Simulation summary

compound	space group	theory	result	lab value
In6AlAs7	Cm	r2SCAN+rVV10	calculated density 5.40 g/cm³; energy relative to competing phases 5 meV atom⁻¹; cohesive energy 3.32 eV atom⁻¹	-
Ni2VTa3	No. 42	r2SCAN meta-GGA	calculated density 13.24 g/cm³; energy relative to competing phases 61 meV atom⁻¹; cohesive energy 6.49 eV atom⁻¹; electronic DOS g(E_F) 0.95 per eV per atom	-
FeV3N4	Cm	r2SCAN meta-GGA	calculated density 6.14 g/cm³; energy relative to competing phases 116 meV atom⁻¹; cohesive energy 5.67 eV atom⁻¹; electronic DOS g(E_F) 0.20 per eV per atom	-
Co3FeTi2Si2	No. 224	r2SCAN meta-GGA	calculated density 6.91 g/cm³; energy relative to competing phases 25 meV atom⁻¹; cohesive energy 5.31 eV atom⁻¹; electronic DOS g(E_F) 0.30 per eV per atom	-
NaAuS2O8	No. 14	r2SCAN meta-GGA	calculated density 4.17 g/cm³; energy relative to competing phases -27 meV atom⁻¹; cohesive energy 4.05 eV atom⁻¹	-
LiAl7O2N6	P2/m	r2SCAN meta-GGA	calculated density 3.10 g/cm³; energy relative to competing phases 31 meV atom⁻¹; cohesive energy 5.76 eV atom⁻¹	-
Na2Co5O10	P21/m	r2SCAN+U+rVV10	calculated density 4.46 g/cm³; energy relative to competing phases 29 meV atom⁻¹	-
Mn2CaAsN	No. 63	r2SCAN meta-GGA	calculated density 4.98 g/cm³; energy relative to competing phases 5 meV atom⁻¹; cohesive energy 4.11 eV atom⁻¹	-
Al6ZnRu5	No. 71	r2SCAN meta-GGA	calculated density 7.57 g/cm³; energy relative to competing phases -24 meV atom⁻¹; cohesive energy 5.25 eV atom⁻¹; electronic DOS g(E_F) 0.22 per eV per atom	-
NiHfSi	No. 62	r2SCAN meta-GGA	calculated density 10.18 g/cm³; energy relative to competing phases -44 meV atom⁻¹; cohesive energy 6.14 eV atom⁻¹; electronic DOS g(E_F) 0.12 per eV per atom	-
Cr25In4Zn75N104	No. 1	r2SCAN meta-GGA	calculated density 5.66 g/cm³; energy relative to competing phases 21 meV atom⁻¹; cohesive energy 3.63 eV atom⁻¹	-
In2CuPS2	No. 119	r2SCAN meta-GGA	calculated density 4.73 g/cm³; energy relative to competing phases 16 meV atom⁻¹; cohesive energy 3.53 eV atom⁻¹	-
RhGaTeO6	No. 102	r2SCAN meta-GGA	calculated density 6.87 g/cm³; energy relative to competing phases -8 meV atom⁻¹; cohesive energy 4.41 eV atom⁻¹	-
Th2ZnN2	No. 139	r2SCAN meta-GGA	calculated density 8.71 g/cm³; energy relative to competing phases 76 meV atom⁻¹; cohesive energy 5.93 eV atom⁻¹; electronic DOS g(E_F) 0.26 per eV per atom	-
Hf12Sc16CsB6S24	No. 10	r2SCAN+rVV10	calculated density 6.02 g/cm³; energy relative to competing phases 29 meV atom⁻¹; cohesive energy 6.22 eV atom⁻¹; electronic DOS g(E_F) 0.31 per eV per atom	-
Ti3AlO8	No. 2	r2SCAN+U	calculated density 3.71 g/cm³; energy relative to competing phases 111 meV atom⁻¹	-
Be5Rh6Ti	No. 65	r2SCAN meta-GGA	calculated density 8.72 g/cm³; energy relative to competing phases 2 meV atom⁻¹; cohesive energy 5.42 eV atom⁻¹; electronic DOS g(E_F) 0.32 per eV per atom	-
CdAg2GeS4	No. 82	r2SCAN+rVV10	calculated density 4.84 g/cm³; energy relative to competing phases 5 meV atom⁻¹; cohesive energy 3.43 eV atom⁻¹	CdAg2GeS4 (orthorhombic): density 4.827 g/cm³ (calculated from X-ray cell)
Ba3AgCrN3	P63/m	r2SCAN meta-GGA	calculated density 5.41 g/cm³; energy relative to competing phases 66 meV atom⁻¹; cohesive energy 4.15 eV atom⁻¹; electronic DOS g(E_F) 0.31 per eV per atom	-
K2CdO2	Pbcn	r2SCAN meta-GGA	calculated density 3.88 g/cm³; energy relative to competing phases -22 meV atom⁻¹; cohesive energy 2.99 eV atom⁻¹	-
Pt4Re3	No. 176	r2SCAN meta-GGA	calculated density 21.27 g/cm³; energy relative to competing phases -25 meV atom⁻¹; cohesive energy 6.69 eV atom⁻¹; electronic DOS g(E_F) 0.47 per eV per atom	-
Al4CoSr	No. 51	r2SCAN meta-GGA	calculated density 3.74 g/cm³; energy relative to competing phases 26 meV atom⁻¹; cohesive energy 3.84 eV atom⁻¹; electronic DOS g(E_F) 0.36 per eV per atom	-
C8O15S	No. 146	r2SCAN+rVV10	calculated density 1.73 g/cm³; energy relative to competing phases 32 meV atom⁻¹; cohesive energy 5.74 eV atom⁻¹	-
Fe3Al2CO2	P-3m1	r2SCAN meta-GGA	calculated density 5.22 g/cm³; energy relative to competing phases 511 meV atom⁻¹; cohesive energy 5.24 eV atom⁻¹; electronic DOS g(E_F) 0.47 per eV per atom	-
MoCoTeO6	No. 18	r2SCAN+U+rVV10	calculated density 5.44 g/cm³; energy relative to competing phases 12 meV atom⁻¹	-
LaPt3Ga4	P4/mmm	r2SCAN meta-GGA	calculated density 11.00 g/cm³; energy relative to competing phases 24 meV atom⁻¹; cohesive energy 4.92 eV atom⁻¹; electronic DOS g(E_F) 0.48 per eV per atom	-
Al3Zn10Li2Cs	No. 189	r2SCAN+rVV10	calculated density 5.04 g/cm³; energy relative to competing phases 54 meV atom⁻¹; cohesive energy 2.05 eV atom⁻¹; electronic DOS g(E_F) 0.14 per eV per atom	-
Na4Lu3InP8S24	No. 146	r2SCAN+rVV10	calculated density 3.22 g/cm³; energy relative to competing phases 14 meV atom⁻¹; cohesive energy 4.01 eV atom⁻¹	-
Ni6YGe6	No. 191	r2SCAN meta-GGA	calculated density 8.19 g/cm³; energy relative to competing phases 89 meV atom⁻¹; cohesive energy 4.60 eV atom⁻¹; electronic DOS g(E_F) 0.35 per eV per atom	-
triclinic CuWO4	P-1	r2SCAN+U	calculated density 7.74 g/cm³; energy relative to competing phases 7 meV atom⁻¹	density 7.5 g/cm³ (298 K)
Cs2Ta2Te3S3	P2221	r2SCAN+rVV10	calculated density 5.82 g/cm³; energy relative to competing phases 67 meV atom⁻¹; cohesive energy 4.55 eV atom⁻¹; electronic DOS g(E_F) 0.14 per eV per atom	-
Nb42Hf7Ge23	No. 6	r2SCAN meta-GGA	calculated density 8.99 g/cm³; energy relative to competing phases 25 meV atom⁻¹; cohesive energy 6.13 eV atom⁻¹; electronic DOS g(E_F) 0.37 per eV per atom	-